DFT results

HfPd2Si2 in I4/mmm, neutral antisite palladium on the hafnium sublattice, pure-element reservoirs, 25-atom supercell
functional: PBEsol
formation energy: 2.05 eV

Ag2HgGeTe4 in I-42m
functional: r2SCAN
lattice constant a: 6.376 Å
lattice constant c: 12.71 Å
density: 6.424 g/cm³
mean distance to the nearest neighbour: 2.695 Å
shortest distance between two atoms: 2.628 Å

K2S3 (potassium trisulfide) in Cmc2_1, (100) surface, d_slab = 10.8 Å
functional: PBEsol
ionization potential: 4.78 eV

Mg3LaAl8 in P3, neutral vacancy on the aluminum sublattice (site 1 of 4), pure-element reservoirs, 36-atom supercell
functional: LDA+SOC
remark: doubtful: it includes the strain energy of another functional's geometry
formation energy: 0.77 eV

La3Cu in Imm2
functional: PBEsol
density of states within about 0.2 eV of the Fermi level: 1.097 states/eV per atom
mean Fermi velocity: 2.582 10⁵ m/s
shear modulus (Hill average): 16.02 GPa
Young's modulus (Hill average): 41.95 GPa
Poisson's ratio (Hill average): 0.309
longitudinal speed of sound in a polycrystal: 2.863 km/s

Al2B5N7 in Cm
functional: r2SCAN+rVV10
lattice constant a: 4.416 Å
lattice constant b: 18.29 Å
lattice constant c: 3.148 Å

YPd2Sn in P63/mmc
functional: PET-MAD-S 1.6 (machine-learned potential)
lowest optical phonon at the zone centre (negative if imaginary): 61.17 cm⁻¹

Ti4Fe5Al in P4/mmm, (110) surface, 4.1 Å film
functional: r2SCAN
remark: doubtful
magnetic moment: 0.50 μB/atom

Mg3Pt12Bi in P4/mmm
functional: r2SCAN+D3(BJ)+SOC
density of states within about 0.4 eV of the Fermi level: 0.647 states/eV per atom

TiW6 in R-3m, tantalum at the titanium position, on 1 of 4 sublattice sites
functional: optB88-vdW
remark: doubtful: it includes the strain energy of another functional's geometry
substitution energy: 0.20 eV

Cu2Ni3Pd2 in Cm
functional: EAM (force field)
volume: 12.4 Å³/atom

SrPbSe2 in R-3m, (11-20) surface, d_slab = 4.4 Å
functional: SevenNet-0 (machine-learned potential)
surface energy: 0.32 J/m2

BaIrRh2In4 in R-3m, (10-10) surface, d_slab = 6.5 Å
functional: TM
remark: doubtful: it includes the strain energy of another functional's geometry
surface energy: 1.43 J/m2

Ti4NO in I4_1md, (100) surface, d_slab = 10.4 Å
functional: HISS
work function: 3.57 eV

CaLaCo4P4 in P4/mmm, (101) surface, d_slab = 14.2 Å
functional: rMS-RPBEl
remark: doubtful: it includes the strain energy of another functional's geometry
surface energy: 1.17 J/m2

Ca3Cu4Ga4 in I-43m
functional: MACE-MPA-0 (machine-learned potential)
volume: 19.6 Å³/atom

Mg4CuO5 in I4/mmm, (110) surface, d_slab = 8.4 Å
functional: r2SCAN
magnetic moment: 0.10 μB/atom

CaFeO2Cl in C2/m, (100) surface, 14.1 Å film
functional: r2SCAN
remark: not the ground state
mean distance to the nearest neighbour: 2.133 Å
distance between the film's outermost nuclei: 13.73 Å
shortest distance between two atoms: 1.732 Å

Mg4Pt2Ga3, (100) slab, ≈14-Å-thick layer, indices in the ordered crystal's lattice basis
functional: rVV10
computed band gap: 0.00 eV

Cr4Fe5 in I4/mmm
functional: PET-OMat-S (machine-learned potential)
volume: 11.4 Å³/atom

NbMo3Se6Te2 in P3m1, neutral vacancy on the molybdenum sublattice (site 2 of 3), pure-element reservoirs, 36-atom supercell
functional: PET-OMat-S (machine-learned potential)
remark: doubtful: it includes the strain energy of another functional's geometry
formation energy: 3.41 eV

BaPb3Se4 in P4/mmm
functional: PBEsol
computed band gap: 0.73 eV

MgSc2MnO6 in R-3, (11-20) surface, d_slab = 5.3 Å
functional: r2SCAN
electron affinity: 4.63 eV

CoPt3Ni2Cu2Al8 in I4mm
functional: PBEsol
density of states within about 0.4 eV of the Fermi level: 0.343 states/eV per atom
spin polarisation near the Fermi level: -1.95 %
largest spin moment on one atom: 0.662 μB
energy of mixing from Co2NiCuAl4 and Pt2NiCuAl4 in the P4mm structure: -0.611 meV/atom

Li2HfBr6 in P-31m
functional: HSE06+D3
volume: 27.6 Å³/atom

La2Sb in P4/nmm, (001) surface, 9.0 Å film
functional: PET-OMat-S (machine-learned potential)
surface energy: 0.54 J/m2

ZrNb4Mn5 in P4/mmm, (101) surface, d_slab = 11.9 Å
functional: HSE12s
remark: doubtful: it includes the strain energy of another functional's geometry
surface energy: 0.32 J/m2

NaTl2CrCl6 in P-3m1
functional: r2SCAN+SOC
largest spin moment on one atom: 2.944 μB
largest orbital moment on one atom, in size: 0.017 μB

V6Cr3MoAl2 in I4mm
functional: HSE06
volume: 13.1 Å³/atom

SbSeCl in P2_1/m, two-dimensional crystal, 1-layer-thick film
functional: HSE12s
computed band gap: 1.78 eV

Ca6SnSiO2 in Fm-3m
functional: HSE06
volume: 21.7 Å³/atom

Mg6Ga2N in Fm-3m, (111) surface, d_slab = 19.8 Å
functional: rev-vdW-DF2
density of states within about 0.2 eV of the Fermi level: 0.372 states/eV per atom